formula	symmetry	system	theory	remark	energy of formation [eV/atom]
CuIrBr6	C2/m, no. 12	-	optPBE-vdW	doubtful: it includes the strain energy of another functional's geometry	-0.51
NbZr2Ru4Ge2Si2	Immm, no. 71	-	HSE06 hybrid DFT	-	-0.79
Ag4InSn2Sb	Pmm2, no. 25	-	HSE06 hybrid DFT	doubtful: it relaxed to a cell whose proportions differ from the given one's by over 8%	0.07
MnRh2WO8	P2/m, no. 10	-	DFT (PBEsol)	doubtful: it relaxed to a cell whose proportions differ from the given one's by over 8%	-1.49
Ba3SrPb2O6	P-3m1	-	r2SCAN meta-GGA	-	-2.32
Te4As3PSe2	Cm	-	rVV10	-	0.00
Cr2TiZr2N5	R3m, no. 160	-	DFT (PBEsol)	-	-1.37
Al3BN2P2	P3m1, no. 156	-	SevenNet-l3i5 (machine-learned potential)	-	-0.71
Ba3CaHf2Se8	P-3m1, no. 164	-	r2SCAN meta-GGA	-	-1.88
La4LuZr3Bi2Sb2	C2, no. 5	-	HSE06 hybrid DFT	doubtful: it includes the strain energy of another functional's geometry	-0.84
HfTi3Si2Ge2	Pm, no. 6	-	DFT (PBEsol)	-	-0.77
CaZn7O8	P3m1, no. 156	-	MACE-MPA-0+D3(BJ) (machine-learned potential)	-	-1.75
AgSn2Se3	C2/c, no. 15	-	r2SCAN meta-GGA	-	-0.34
Sc3RhGaAl2SnGe	Imm2	-	PET-MAD-S 1.6 (machine-learned potential)	-	-0.82
Sc5Mn4Pd	P4/mmm, no. 123	-	r2SCAN meta-GGA	-	-0.25
benitoite-type BaSi4O9	-	-	DFT (PBEsol)	-	-2.97
Cd2Mg8Se3STe6	Pm, no. 6	-	PET-OMAD-S (machine-learned potential)	-	-0.88
PbSnSe3	P4/mbm, no. 127	-	r2SCAN meta-GGA	-	-0.28
Ga3PAs2	C2/m, no. 12	C2/m-type order, 50% pairs of dissimilar atoms	HSE06 hybrid DFT	doubtful: it includes the strain energy of another functional's geometry	-0.02
C4N5Se3	P-1, no. 2	-	rVV10	-	0.45
Sc4SeS2	R-3m, no. 166	-	r2SCAN+rVV10	-	-1.81
SrHfGe2O6	F-43m	-	MACE-MPA-0 (machine-learned potential)	-	-2.40
MgAl2HfO6	R3, no. 146	-	MACE-MPA-0 (machine-learned potential)	-	-3.20
ScPt5Sb	P4/mmm, no. 123	-	DFT (PBEsol)	-	-0.75
Pb6H18F2N2Pd	C2/m	-	mBEEF	doubtful: it includes the strain energy of another functional's geometry	0.12
BiS2	C2/c	-	r2SCAN meta-GGA	-	-0.24
RbMgP	P4/nmm	-	HSE06 hybrid DFT	-	-0.70
Cu2SO3	P2_1/c, no. 14	-	SevenNet-0 (machine-learned potential)	-	-0.74
CrIn	Fd-3m, no. 227	-	mBEEF	-	0.15
SiSeS	Pbcm, no. 57	Pbcm-type order, 33% pairs of dissimilar atoms	MACE-MPA-0 (machine-learned potential)	doubtful: it includes the strain energy of another functional's geometry	-0.55
Sc2Zr6AsP3	Amm2, no. 38	-	DFT (PBEsol)	-	-1.09
BaHfAs2	P63/mmc	-	r2SCAN meta-GGA	-	-1.29